{"compound": "SSeW", "space_group": "P6̄m2", "system": "neutral tungsten-site vacancy (next to 6 Se), supercell of 24 atoms", "method": "GGA-PBE", "calculated E_gap (HOMO-LUMO) [eV]": 0.000}
{"compound": "schafarzikite-type O₄Sb₂Zn", "system": "neutral lithium at an interstitial site, supercell of 28 atoms", "method": "HSE06+D3(BJ)", "remark": "doubtful: a missing or small moment may come from starting with too little spin, or none", "calculated E_gap (HOMO-LUMO) [eV]": 0.000, "total magnetic moment per cell [μB]": 0.000, "largest on-site spin moment [μB]": 0.000}
{"compound": "Ag₄SeTe", "space_group": "Pc", "system": "neutral antisite selenium on the tellurium sublattice, supercell of 24 atoms", "method": "HSE06@PBE", "calculated E_gap (HOMO-LUMO) [eV]": 0.123}
{"compound": "CInY₃", "space_group": "Pm3̄m", "system": "neutral antisite yttrium on the indium sublattice, supercell of 35 atoms", "method": "PBE0", "remark": "doubtful: the moment doesn't fit the electron count, so bands are partly filled on this k-mesh", "calculated E_gap (HOMO-LUMO) [eV]": 0.000, "total magnetic moment per cell [μB]": 3, "largest on-site spin moment [μB]": 0.677}
{"compound": "Pb₂S₃Se₃Sn₄", "space_group": "Pm", "system": "phosphorus-for-selenium substitution (site 1 of 3), site fraction 1/6", "method": "r2SCAN+rVV10", "calculated E_gap (HOMO-LUMO) [eV]": 0.000}
{"compound": "As₂Ga₄PSb", "space_group": "Pmm2", "system": "neutral arsenic-site vacancy (site 2 of 2), supercell of 32 atoms", "method": "GGA-PBEsol", "calculated E_gap (HOMO-LUMO) [eV]": 0.000}
{"compound": "CdMgO₄Zn₂", "space_group": "Pm", "system": "gold-for-zinc substitution (site 1 of 2), site fraction 1/8", "method": "r²SCAN", "calculated E_gap (HOMO-LUMO) [eV]": 0.517}
{"compound": "Hg2Zn3S2Se3", "space_group": "Cm", "method": "SCAN", "calculated E_gap (HOMO-LUMO) [eV]": 0.102}